Cl2 on Ge(100)-(2×1) bearing an OH–H pair on every dimer in the same-side (non-alternating) arrangement along the row, coverage 0.78 per nm², reacted: split into Cl (on Ge) and Cl (unbound), 1 Cl-Cl bond opened
functional: HSE06-D3//r2SCAN+rVV10
remark: not checked against measurements; other products may be lower
reactive adsorption energy from the gas (negative if exothermic): -3.16 eV

GaMe3 adsorbed on bare β-Si3N4(10-10), coverage 0.76 per nm², reacted: split into GaCH3 (on N) and 2 × CH3 (on Si), 2 Ga-C bonds opened
functional: HSE06-D3//r2SCAN+rVV10
remark: not checked against measurements; other products may be lower
reactive adsorption energy from the gas (negative if exothermic): -7.56 eV

TaF5 adsorbed on Si(100)-(2×1), with one Cl on each dimer atom, coverage 0.85 per nm², reacted: TaF5Cl (with Cl from the surface, on Si)
functional: HSE06-D3//r2SCAN+rVV10
remark: not checked against measurements; counts from the monomer, though the vapour can be largely dimers; other products may be lower
reactive adsorption energy from the gas (negative if exothermic): -0.36 eV

ZnEt2 adsorbed on AlN(0001), with three F for every four top Al atoms, coverage 1.00 per nm², reacted: split into ZnC2H5 (on F) and C2H5 (on Al), 1 Zn-C bond opened
functional: rev-vdW-DF2//r2SCAN+rVV10
remark: not checked against measurements; the slab has an unscreened polarization field; other products may be lower
reactive adsorption energy from the gas (negative if exothermic): -2.58 eV

BuSH adsorbed on bare monoclinic ZrO2(-111), coverage 0.75 per nm², reacted: split into C4H9S (on Zr) and H (on O), 1 S-H bond opened
functional: RPBE-D3//r2SCAN+rVV10
remark: not checked against measurements; other products may be lower
reactive adsorption energy from the gas (negative if exothermic): -1.33 eV

Zr(NMe2)4 adsorbed on GaN(0001), with OH on three in four of the top Ga atoms and H2O on the rest, coverage 0.95 per nm², reacted: ZrC8H26N4 (with H2 from the surface, on O)
functional: RPBE-D3//r2SCAN+rVV10
remark: not checked against measurements; the slab has an unscreened polarization field; the surface is metastable, as it has a lower form; other products may be lower
reactive adsorption energy from the gas (negative if exothermic): -2.84 eV

B2H6 adsorbed on bare Pd(111), coverage 0.95 per nm², reacted: split into B2H5 (on Pd) and H (on Pd), 2 B-H bonds opened
functional: r2SCAN+rVV10
remark: this method missed its lab check; other products may be lower
reactive adsorption energy from the gas (negative if exothermic): -2.30 eV

hexafluorobutadiene adsorbed on Si0.5Ge0.5(100), with OH on each dimer's Si and H on its Ge, on alternate sides of the row, coverage 0.82 per nm², reacted: 1 of its C on 1 Ge, 1 of its C on 1 Si, inserted into a surface bond, and in the surface 1 Ge-Si bond opened
functional: HSE06-D3//r2SCAN+rVV10
remark: not checked against measurements; one random arrangement of the alloy; other products may be lower
reactive adsorption energy from the gas (negative if exothermic): -1.16 eV

SiHCl3 adsorbate on the clean (0001) surface of titanium, coverage 0.84 per nm², reacted: split into SiH (on Ti) and 3 × Cl (on Ti), 3 Si-Cl bonds opened
functional: r2SCAN+rVV10
remark: this method missed its lab check; the slab's magnetism is unchecked; the slab's magnetism is probably much exaggerated; other products may be lower
reactive adsorption energy from the gas (negative if exothermic): -7.23 eV

Si2H6 adsorbed on bare monoclinic HfO2(001), coverage 0.95 per nm², reacted: split into Si2H5 (on Hf and O) and H (on Hf), 1 Si-H bond opened
functional: HSE06-D3//r2SCAN+rVV10
remark: not checked against measurements; the surface is metastable, as it has a lower form; other products may be lower
reactive adsorption energy from the gas (negative if exothermic): -2.36 eV

MgCp2 adsorbed on fluorinated wurtzite ZnO(10-10), with 11.9 F per nm², coverage 0.75 per nm², reacted: split into MgC5H5 (on F and O) and C5H5 (on Zn), 5 Mg-C bonds opened
functional: RPBE-D3//r2SCAN+rVV10
remark: not checked against measurements; the surface is metastable, as it has a lower form; other products may be lower
reactive adsorption energy from the gas (negative if exothermic): -2.09 eV

NF3 on free-standing monolayer MoS2 with 1/16 of the top-layer S atoms removed, coverage 0.72 per nm², reacted: split into NF2 (unbound) and F (on Mo), 1 F-N bond opened
functional: ωB97M-V//r2SCAN+rVV10
remark: not checked against measurements; other products may be lower
reactive adsorption energy from the gas (negative if exothermic): -2.33 eV

CO adsorbed on GaAs(110), with one OH on each top Ga and one H on each top As, coverage 0.74 per nm², reacted: CHO2 (with OH from the surface, on Ga)
functional: r2SCAN+rVV10
remark: not checked against measurements; the surface is metastable, as it has a lower form; other products may be lower
reactive adsorption energy from the gas (negative if exothermic): -1.15 eV

acetic acid adsorbed on amorphous Ta2O5 with 4.7 OH per nm², coverage 0.79 per nm², reacted: split into C2H3O2 (on Ta) and H (on O), 1 O-H bond opened
functional: HSE06-D3//r2SCAN+rVV10
remark: not checked against measurements; one small patch, and a learned potential made the glass; the surface is metastable, as it has a lower form; other products may be lower
reactive adsorption energy from the gas (negative if exothermic): -1.50 eV

atomic N adsorbed on hydroxylated MgO(111), with 13.1 bridging OH per nm², coverage 1.09 per nm², reacted: NH (with H from the surface, on O)
functional: r2SCAN+rVV10
remark: not checked against measurements; other products may be lower
reactive adsorption energy from the gas (negative if exothermic): -2.10 eV

GaMe3 adsorbed on bare WC(0001), ending in W, coverage 1.14 per nm², reacted: split into GaC2H4 (on W), CH3 (on W) and 2 × H (on W), 1 Ga-C and 2 C-H bonds opened
functional: rev-vdW-DF2
remark: the same calculation in r2SCAN+rVV10 missed its lab check; other products may be lower
reactive adsorption energy from the gas (negative if exothermic): -4.07 eV

B2H6 on a fluorinated bixbyite In2O3(111) slab with 3.4 F in bridging sites per nm², coverage 0.56 per nm², reacted: split into B2H5 (on O) and H (on O), 1 B-H bond opened
functional: RPBE-D3//r2SCAN+rVV10
remark: not checked against measurements; electrons probably enter the slab's conduction band, so it's sensitive to the cell and method; other products may be lower
reactive adsorption energy from the gas (negative if exothermic): -1.44 eV

BCl3 adsorbed on bare Nb(110), coverage 0.81 per nm², reacted: split into BCl (on Nb) and 2 × Cl (on Nb), 2 B-Cl bonds opened
functional: vdW-DF2
remark: the same calculation in r2SCAN+rVV10 missed its lab check; other products may be lower
reactive adsorption energy from the gas (negative if exothermic): -4.03 eV

WF6 adsorbate on the clean (0001) surface of rhenium, coverage 0.95 per nm², reacted: split into WF5 (on Re) and F (on Re), 1 W-F bond opened
functional: rev-vdW-DF2
remark: the same calculation in r2SCAN+rVV10 missed its lab check; other products may be lower
reactive adsorption energy from the gas (negative if exothermic): -1.14 eV

SiH2(NEt2)2 adsorbed on bare rutile SnO2(110), coverage 0.58 per nm², reacted: its Si on 1 O, rearranged, and in the adsorbate 1 Si-H bond opened and 1 N-H bond formed
functional: RPBE-D3//r2SCAN+rVV10
remark: not checked against measurements; electrons probably enter the slab's conduction band, so it's sensitive to the cell and method; depends on the slab's thickness; other products may be lower
reactive adsorption energy from the gas (negative if exothermic): -4.22 eV

Ti(OiPr)4 adsorbed on fluorinated rutile TiO2(110), with 5.2 terminal F and 5.2 bridging F per nm², coverage 0.65 per nm², reacted: split into TiC9H21O3 (on F) and C3H7O (on Ti), 1 Ti-O bond opened
functional: rev-vdW-DF2//r2SCAN+rVV10
remark: not checked against measurements; depends on the slab's thickness; the surface is metastable, as it has a lower form; other products may be lower
reactive adsorption energy from the gas (negative if exothermic): -1.46 eV

ZrCl4 on clean amorphous Al2O3, coverage 0.90 per nm², reacted: split into ZrCl3 (on Al and O) and Cl (on Al), 1 Zr-Cl bond opened
functional: r2SCAN+rVV10
remark: not checked against measurements; one small patch, and a learned potential made the glass; other products may be lower
reactive adsorption energy from the gas (negative if exothermic): -3.21 eV

XeF2 adsorbed on hydroxylated β-Ga2O3(010) with 5.8 terminal OH and 5.8 bridging OH per nm², coverage 0.73 per nm², reacted: split into Xe (unbound) and 2 × F (on Ga), 2 Xe-F bonds opened
functional: HSE06-D3//r2SCAN+rVV10
remark: not checked against measurements; other products may be lower
reactive adsorption energy from the gas (negative if exothermic): -1.41 eV

XeF2 adsorbed on bare Cu(100), coverage 0.99 per nm², reacted: split into Xe (on Cu) and 2 × F (on Cu), 2 Xe-F bonds opened
functional: vdW-DF2
remark: the same calculation in r2SCAN+rVV10 missed its lab check
reactive adsorption energy from the gas (negative if exothermic): -4.89 eV

TiCp(NMe2)3 adsorbed on bare C54-TiSi2(001), coverage 0.64 per nm², reacted: split into TiC6H18N3 (on Si and Ti) and C5H5 (on Ti), 5 Ti-C bonds opened and 1 Ti-H bond formed
functional: r2SCAN+rVV10
remark: not checked against measurements; the thin slab distorts; the surface is metastable, as it has a lower form; other products may be lower
reactive adsorption energy from the gas (negative if exothermic): -2.53 eV

F2/hexagonal La2O3(0001) (clean), coverage 0.83 per nm², reacted: split into 2 × F (on La), 1 F-F bond opened
functional: HSE06-D3//r2SCAN+rVV10
remark: not checked against measurements
reactive adsorption energy from the gas (negative if exothermic): -5.42 eV

CF2 adsorbed on H-terminated 4H-SiC(000-1), with one H on each top C atom, coverage 1.02 per nm², reacted: CHF2 (with H from the surface, on C)
functional: ωB97M-V//r2SCAN+rVV10
remark: not checked against measurements; other products may be lower
reactive adsorption energy from the gas (negative if exothermic): -2.61 eV